| crystal | space group | case | theory | result |
|---|---|---|---|---|
| Hf₄CO₃ | P4/mmm | - | r2SCAN | average nearest-neighbor distance 2.257 Å; lattice constant a 3.233 Å; cell length c 9.117 Å; average nearest-neighbor distance at the 6-coordinate O site 2.287 Å |
| CuAgScSi | F-43m | lattice parameters set to ScAgCuAl values | r2SCAN | average nearest-neighbor distance 2.760 Å; average nearest-neighbor distance at the 8-coordinate Si site 2.760 Å |
| Hf2BSe | P63/mmc | on the lattice of Hf2CSe | r2SCAN | average nearest-neighbor distance 2.434 Å; average nearest-neighbor distance at the 6-coordinate B site 2.338 Å |
| Ba2LuSbO6 | R-3m | on the lattice of Ba2LuBiO6 | r2SCAN | average nearest-neighbor distance 2.242 Å; average nearest-neighbor distance at the 6-coordinate Sb site 2.024 Å |